crystal & symmetry & system & method & remark & result \\
\hline
Pt$_{3}$Te$_{8}$ & R$\bar{3}$, no. 148 & V$_{Te}^{×}$ defect (2-fold site), Te-rich limit, 33-atom supercell & DFT (PBEsol) & - & formation energy E$_{f}$ 1.2 eV \\
MoIr$_{2}$Co & I4/mmm, no. 139 & (100) face, d$_{slab}$ = 5.7 Å & hybrid DFT (HSE06) & doubtful: it includes the strain energy of another functional's geometry & surface energy γ 3.3 J/m² \\
ScHfZn$_{2}$ & P4/mmm, no. 123 & V$_{Sc}^{×}$ defect, 32 atoms per supercell, pure elements as reference & DFT (r2SCAN) & - & formation energy E$_{f}$ 2.4 eV \\
Ca$_{2}$Ir$_{4}$CuGe$_{3}$ & C222, no. 21 & Si$_{Ge}$ defect (4-fold site), 1 in every 9 substituted & mBEEF & doubtful: it includes the strain energy of another functional's geometry & energy of substitution -0.3 eV \\
Sc$_{2}$SnN & P6$_{3}$/mmc, no. 194 & (10$\bar{1}$0) face, d$_{slab}$ = 14.1 Å & optB88-vdW & - & DOS within ~0.2 eV of E$_{F}$ 0.577 states/eV per atom \\
BaPtIrGe$_{2}$ & I$\bar{4}$m2, no. 119 & V$_{Ir}^{×}$ defect, 25 atoms per supercell, pure elements as reference & rev-vdW-DF2 & doubtful: it includes the strain energy of another functional's geometry & formation energy E$_{f}$ 0.4 eV \\
Sc$_{4}$Ir$_{2}$Rh & R$\bar{3}$m, no. 166 & - & r2SCAN+D3(BJ)-ATM+SOC & - & cell volume per atom 18 Å^3/atom \\
SrPtZn & Pnma, no. 62 & - & HSEsol & - & DOS within ~0.4 eV of E$_{F}$ 0.272 states/eV per atom \\
TiIrGe & Pnma, no. 62 & - & r2SCAN+D3(BJ) & doubtful: it includes the strain energy of another functional's geometry & formation energy from the elements -0.8 eV/atom \\
CuAu-type copper indium sulfide & - & Se$_{In}$ defect, 1 in every 8 substituted & DFT (r2SCAN) & - & cell parameter a 3.932 Å; unit-cell edge length c 5.518 Å; average distance from the dopant site to its 4 nearest neighbors 2.657 Å; per-atom volume change ΔV/V$_{0}$ 0.504 % \\
LaIrPdSb$_{2}$ & Cmme, no. 67 & Pb$_{Sb}$ defect (4-fold site), 1 in every 12 substituted & PET-MAD-S 1.6 (machine-learned potential) & - & energy of substitution 1.1 eV \\
YPt2Cu & I4/mmm & (100) surface, 4.1 Å film & HSE03 & - & DOS within ~0.2 eV of E$_{F}$ 0.363 states/eV per atom \\
Ta$_{6}$W$_{5}$Al & Immm, no. 71 & - & DFT (PBEsol) & - & bulk modulus B 245 GPa \\
CaFe$_{4}$Sb$_{12}$ & Im$\bar{3}$, no. 204 & - & DFT (PBEsol) & - & DOS within ~0.4 eV of E$_{F}$ 0.708 states/eV per atom; spin polarization near E$_{F}$ -44.79 %; maximum spin magnetic moment on a single atom 0.542 μ_B \\
GaAl4N5 & I-4 & (100) surface, 10.4 Å film & DFT (r2SCAN) & - & surface energy γ 4.4 J/m² \\
CmCdO2 & P4/mmm & - & TM & doubtful: the cell and its end members may not have kept one structure & ΔH$_{mix}$ referenced to CmO (Fm$\bar{3}$m) and CdO (Fm$\bar{3}$m) -1.930 meV atom⁻¹ \\
Mg$_{7}$In$_{2}$ & P$\bar{3}$1m, no. 162 & H$_{i}^{×}$ defect, In-rich limit, 27-atom supercell & DFT (PBEsol) & - & formation energy E$_{f}$ 0.0 eV \\
PtAu$_{3}$ & Pmm2, no. 25 & C$_{i}^{×}$ defect, Pt-rich limit, 32-atom supercell & OFR2 & doubtful: it includes the strain energy of another functional's geometry & formation energy E$_{f}$ 2.3 eV \\
SnGeO$_{4}$ & Pmmm, no. 47 & (100) face, d$_{slab}$ = 7.6 Å & HISS & - & calculated bandgap 3.1 eV \\
Mg$_{4}$Au$_{3}$In & R$\bar{3}$m, no. 166 & - & DFT-LDA & - & DOS within ~0.4 eV of E$_{F}$ 0.294 states/eV per atom \\
AlPSe$_{3}$ & R3, no. 146 & - & r2SCAN+D3(BJ) & - & cell parameter a 6.412 Å; unit-cell edge length c 19.07 Å; mass density 4.327 g/cm^3; average nearest-neighbour interatomic distance 2.364 Å; avg. interlayer spacing 6.356 Å \\
SrCa$_{3}$O$_{12}$ & C2, no. 5 & - & hybrid DFT (HSE06) & - & calculated bandgap 4.8 eV \\
Zn3Al & P4/mmm & (110) surface, 7.8 Å film & mBEEF & doubtful: it includes the strain energy of another functional's geometry & surface energy γ 1.0 J/m² \\
CoPt$_{2}$ & I4/mmm, no. 139 & (110) face, d$_{slab}$ = 3.8 Å & HSE03 & - & work function Φ 5.2 eV \\